Calculations on GaCd₂CuTe₄ (space group No. 121) with HSE06 yield a calculated largest eigenvalue gap in the neighborhood of the Fermi level of 1.297 eV and a calculated ε(lowest unoccupied) − ε(highest occupied) of 1.297 eV. With PBEsol, we obtain for the (010) face of Cd₂Pb₄S₃Se₃ (space group No. 12) (18.5 Å thick film) an ionization energy of 4.34 eV. Calculations on LaAu5 (space group P6/mmm) with r2SCAN yield an electronic DOS in a window of about ±0.4 eV centered on the Fermi energy of 0.518 states/eV per atom. With r2SCAN, we obtain for a neutral Au-on-Na antisite in NaAu3ZrTe4 (space group P-43m) (36-atom cell) an average outward relaxation of the first-neighbor shell around the defect of -0.166 Å and a largest atomic shift in the host crystal of 0.166 Å. Calculations on the Nᵢ⁰ defect in AlAg₆Mg (space group No. 187) (24-atom simulation cell, with respect to the elemental phases) with r2SCAN+rVV10 (remark: doubtful: it includes the strain energy of another functional's geometry) yield an E_form of 0.87 eV. Calculations on Zr₂N₂O (space group No. 139) with r2SCAN+D3(BJ)-ATM (remark: doubtful) yield a directionally averaged hole effective mass (harmonic mean) of 0.754 m_e. Calculations on the (010) surface of Al4PAsSb2 (space group Cm) (4.1 Å film) with r2SCAN yield an ionization energy of 5.68 eV. With r2SCAN, we obtain for the (110) surface of TiPd2Zn3 (space group P4mm) (9.0 Å film) a degree of spin polarisation around EF of 12.57 % and a largest atomic spin magnetic moment of 1.003 Bohr magnetons. Calculations on a two-dimensional structure of TiHf₃Te₈ (space group No. 166) (2-layer) with rev-vdW-DF2 (remark: doubtful) yield an electronic DOS in a window of about ±0.2 eV centered on the Fermi energy of 0.253 states/eV per atom. With r2SCAN, we obtain for a neutral Bi interstitial in Na2LaBiTe4 (space group P2/m) (32-atom cell) a largest atomic shift in the host crystal of 1.363 Å. Calculations on SnCu₂SSe₂ (space group No. 8) with LDA yield a calculated ε(lowest unoccupied) − ε(highest occupied) of 0.018 eV. Calculations on the (101) face of ZnAu₂At₄ (space group No. 121) (5.7 Å thick film) with PBEsol yield an ionization energy of 5.18 eV. With r2SCAN, we obtain for the Sb_Si defect in Al₃MnSc₃Si₂ (space group No. 157) (1 in every 6 substituted) (remark: not the ground state; doubtful: the cells may differ in a second way, such as a distortion that only some of them made, so their differences needn't come from the stated change) a ΔE_sub of 0.47 eV. With optPBE-vdW, we obtain for Hf₂Ge (space group No. 140) an electronic DOS in a window of about ±0.2 eV centered on the Fermi energy of 0.415 states/eV per atom. Calculations on P substituting for S (3-fold site) in Bi5S8 (space group F-43m) (1 in 16) with r2SCAN+rVV10 (remark: doubtful: the cells may differ in a second way, such as a distortion that only some of them made, so their differences needn't come from the stated change) yield an electronic DOS in a window of about ±0.4 eV centered on the Fermi energy of 0.299 states/eV per atom. With r2SCAN, we obtain for Ni₂Hf₂SiGe₃ (space group No. 6) a calculated E_gap of 0.00 eV. Calculations on the Alᵢ⁰ defect in AlZn₄Ca₂Ge₃ (space group No. 115) (40-atom simulation cell, with respect to the elemental phases) with HSE06 (remark: doubtful: it includes the strain energy of another functional's geometry) yield an E_form of 3.10 eV. With MS-PBEl, we obtain for the v_Pb⁰ defect (next to 1 As and 5 I) in Pb₄AsI₅ (space group No. 2) (30-atom simulation cell, with respect to the elemental phases) (remark: doubtful: it includes the strain energy of another functional's geometry) an E_form of 1.82 eV. With HSE06, we obtain for the Ta_Ge defect in Ge (space group No. 164) (1 in every 36 substituted) (remark: doubtful: the k-mesh, or the interpolation on it, may be too coarse) a calculated ε(lowest unoccupied) − ε(highest occupied) of 0.197 eV, a total magnetization of the cell of 3 Bohr magnetons and a largest atomic spin magnetic moment of 1.061 Bohr magnetons. With PBEsol, we obtain for the Sb_S defect (site 3 of 3) in MoWS₃Se (space group No. 26) (1 in every 12 substituted) (remark: doubtful: it includes the strain energy of another functional's geometry) a ΔE_sub of 2.63 eV. With OFR2, we obtain for the (100) face of Cu₃Au (space group No. 139) (3.7 Å thick film) (remark: doubtful: it includes the strain energy of another functional's geometry) a surface energy γ of 1.55 J/m^2. With SevenNet-0+D3(BJ) (machine-learned potential), we obtain for the Cu_Ag defect in Ag₂CaO₄ (space group No. 88) (1 in every 8 substituted) a ΔE_sub of -1.03 eV. Calculations on the v_Ta⁰ defect in Nb₂TaSiC₄ (space group No. 156) (32-atom simulation cell) with mTASK yield an electronic DOS in a window of about ±0.4 eV centered on the Fermi energy of 0.334 states/eV per atom. With HSE06, we obtain for the (001) surface of MnNiP (space group P4/nmm) (11.6 Å film) a work function φ of 3.63 eV. Calculations on the v_Nb⁰ defect (site 1 of 2) in Al₁₂WNb₂Ti (space group No. 35) (48-atom simulation cell, with respect to the elemental phases) with PBEsol yield an E_form of 2.52 eV. Calculations on Au₂Nb₃ (space group No. 139) with r2SCAN+rVV10 yield an electronic DOS in a window of about ±0.4 eV centered on the Fermi energy of 0.611 states/eV per atom. With r2SCAN, we obtain for a neutral Rh vacancy (site 3 of 3) in Ta2Rh5Ni (space group Pbam) (32-atom cell) an electronic DOS in a window of about ±0.4 eV centered on the Fermi energy of 0.631 states/eV per atom. Calculations on Sn5Si4Ge (space group Cm) with HSE06 (remark: doubtful) yield a calculated E_gap of 0.21 eV. Calculations on the v_Sc⁰ defect in AgAuScY (space group No. 216) (32-atom simulation cell) with r2SCAN yield an average outward relaxation of the first-neighbor shell around the defect of 0.195 Å and a largest atomic shift in the host crystal of 0.218 Å. With LDA, we obtain for the (001) face of Ni₂RhNb (space group No. 59) (13.8 Å thick film) a work function φ of 4.89 eV. With r2SCAN, we obtain for Zn substituting for Pt (next to 6 Y) in Y6Pt13Ga4 (space group Im-3m) (1 in 26) a ΔE_sub of 2.58 eV. Calculations on ZnZrHfMg (space group No. 99) with BLYP yield a calculated E_gap of 0.00 eV.